Calculated properties

With MACE-MPA-0 (machine-learned potential), we obtain for Ag2PbGeSe4 in I-4 (-1% uniaxial strain along [110]) a strain energy of 0.163 meV per atom and a uniaxial stress (tension positive) of -0.179 GPa.
Calculations on AlIn5Sb6 in Cm (under uniaxial strain of +0.75% in the [010] direction) with DFT (PBE) yield a strain energy of 0.206 meV per atom and a uniaxial stress (tension positive) of 0.278 GPa.
Calculations on ZnCu2GeTe4 in I-42m (-1% biaxial strain parallel to (100)) with DFT (PBE) yield a strain energy of 1.205 meV per atom and an average in-plane normal stress (+ tensile, − compressive) of -0.655 GPa.
With PET-OMAD-S (machine-learned potential), we obtain for Pt4GeSi3 in Pm (under uniaxial strain of +2% in the [100] direction) a strain energy of 2.138 meV per atom and a uniaxial stress (tension positive) of 2.297 GPa.
Calculations on H4MgZnO4 in C2/m (+1.5% strain along the [010] axis, no transverse cell relaxation) with PBE+D3(BJ) yield a strain energy of 0.862 meV per atom and a uniaxial stress (tension positive) of 2.241 GPa.
With SevenNet-0 (machine-learned potential), we obtain for Sn6PrLu in P4/mmm (+0.8% biaxial strain parallel to (001)) a strain energy of 0.355 meV per atom and an average in-plane normal stress (+ tensile, − compressive) of 0.282 GPa.
Calculations on carborundum (SiC) in P3m1 (applied [0001]–[1-100] shear of +2.25%) with DFT-LDA yield a strain energy of 2.637 meV per atom and a τ of 3.706 GPa.
Calculations on WMoCo6 in P-6m2 (+0.8% biaxial strain in the (11-20) plane) with EAM (force field) yield a strain energy of -15.82 meV per atom and an average in-plane normal stress (+ tensile, − compressive) of -2.558 GPa.
Calculations on Zn2NCl in R3m (-2% biaxial strain parallel to (0001)) with PBE+D3 yield a strain energy of 8.638 meV per atom and an average in-plane normal stress (+ tensile, − compressive) of -4.225 GPa.
With DFT-LDA, we obtain for rutile GeO2 in P42/mnm (-0.75% uniaxial strain along [001]) a strain energy of 0.717 meV per atom and a uniaxial stress (tension positive) of -3.397 GPa.
Calculations on PtPd3CuAl3 in P4mm (-3.6% biaxial strain in the (100) plane, other dimensions held) with SevenNet-0 (machine-learned potential) yield a strain energy of 42.29 meV per atom and an average in-plane normal stress (+ tensile, − compressive) of -14.64 GPa.
Calculations on SiCO4 in P21 (+1.6% biaxial strain in the (010) plane) with PET-MAD-S 1.6 (machine-learned potential) yield a strain energy of 2.917 meV per atom and an average in-plane normal stress (+ tensile, − compressive) of 2.696 GPa.
With DFT (PBEsol), we obtain for Nb2AsP in Imm2 (+0.8% biaxial strain parallel to (001)) a strain energy of 2.133 meV per atom and an average in-plane normal stress (+ tensile, − compressive) of 2.813 GPa.
With MEAM (force field), we obtain for Fe5Ni in R-3m (-0.8% biaxial strain in the (11-20) plane) a strain energy of 0.822 meV per atom and an average in-plane normal stress (+ tensile, − compressive) of -1.252 GPa.
Calculations on Ti2N2O in Cmc2_1 (under uniaxial strain of -1% in the [100] direction) with DFT (PBEsol) yield a strain energy of 0.492 meV per atom and a uniaxial stress (tension positive) of -1.057 GPa.
With GFN1-xTB (tight binding), we obtain for wurtzite SiGe (+3% biaxial strain parallel to (0001)) a strain energy of 19.65 meV per atom and an average in-plane normal stress (+ tensile, − compressive) of 4.251 GPa.
With PBEsol+SOC, we obtain for SnGeSe2 in R-3m (-0.5% biaxial strain parallel to (0001)) a strain energy of 0.340 meV per atom and an average in-plane normal stress (+ tensile, − compressive) of -0.461 GPa.
With MEAM (force field), we obtain for cubic titanium(IV) carbide (+1% biaxial strain parallel to (111)) a strain energy of 2.978 meV per atom and an average in-plane normal stress (+ tensile, − compressive) of 4.353 GPa.
Calculations on PtZrSe4 in P2/m (applied [001]–[010] shear of +3.38%) with rev-vdW-DF2 yield a strain energy of 2.354 meV per atom and a τ of 0.918 GPa.
Calculations on NbHf4N5 in I4/mmm (-1.2% biaxial strain parallel to (100)) with PET-OMat-S (machine-learned potential) yield a strain energy of 4.763 meV per atom and an average in-plane normal stress (+ tensile, − compressive) of -5.567 GPa.
Calculations on Al3NPAs in P3m1 (-2.4% biaxial strain in the (0001) plane) with DFT (PBE) yield a strain energy of 11.46 meV per atom and an average in-plane normal stress (+ tensile, − compressive) of -4.307 GPa.
Calculations on Co4B3 in C2/c (-1.5% biaxial strain parallel to (100)) with MACE-MPA-0 (machine-learned potential) yield a strain energy of 6.079 meV per atom and an average in-plane normal stress (+ tensile, − compressive) of -8.121 GPa.
With Tersoff (force field), we obtain for GeSi2 in Cm (+2% strain along the [100] axis, no transverse cell relaxation) a strain energy of 4.267 meV per atom and a uniaxial stress (tension positive) of 3.239 GPa.
With LAK, we obtain for In6N2As3Sb in P3m1 (under uniaxial strain of -3% in the [11-20] direction) a strain energy of 5.437 meV per atom and a uniaxial stress (tension positive) of -1.979 GPa.
With DFT (PBEsol), we obtain for ZrNb7 in P2/m (-2.25% biaxial strain in the (100) plane, other dimensions held) (remark: doubtful) a strain energy of 21.20 meV per atom.
With DFT (PBEsol), we obtain for Ga2AgLiO4 in P3m1 (under uniaxial strain of -2.4% in the [0001] direction) a strain energy of 2.722 meV per atom and a uniaxial stress (tension positive) of -2.757 GPa.
Calculations on β-pyrochlore Os2RbO6 (under uniaxial strain of -3% in the [001] direction) with PET-MAD-S 1.6 (machine-learned potential) yield a strain energy of 6.937 meV per atom and a uniaxial stress (tension positive) of -5.195 GPa.
With PET-MAD-S 1.6 (machine-learned potential), we obtain for MgGeN2 in P3m1 (-1% biaxial strain in the (0001) plane) a strain energy of 2.549 meV per atom and an average in-plane normal stress (+ tensile, − compressive) of -3.479 GPa.
With SevenNet-0 (machine-learned potential), we obtain for lithium metaarsenate (LiAsO3) in R-3c (+1.5% biaxial strain parallel to (0001)) a strain energy of 2.381 meV per atom and an average in-plane normal stress (+ tensile, − compressive) of 2.066 GPa.
Calculations on Ga2In6Te7S in Amm2 (under uniaxial strain of +1% in the [100] direction) with DFT (PBE) yield a strain energy of 0.453 meV per atom and a uniaxial stress (tension positive) of 0.492 GPa.
With rigid-ion Morse (force field), we obtain for ZrTiO4 in Cmmm (+1% biaxial strain in the (001) plane) a strain energy of 3.289 meV per atom and an average in-plane normal stress (+ tensile, − compressive) of 4.481 GPa.
Calculations on VTi2WO8 in Pmmm (under uniaxial strain of -1.5% in the [100] direction) with SevenNet-0 (machine-learned potential) (remark: doubtful: it relaxed to a cell whose proportions differ from the given one's by over 8%) yield a strain energy of 1.584 meV per atom and a uniaxial stress (tension positive) of -2.988 GPa.